Simulation summary

Ni<sub>4</sub>InGaZn<sub>2</sub> [No. 47]; PET-OMat-S (machine-learned potential); K<sub>0</sub> 138 GPa
L10 CoPd; revPBE; calculated E<sub>gap</sub> 0.00 eV [expt.: Pd0.5Co0.5 (alloy): band gap = 0 eV (metallic, no gap)]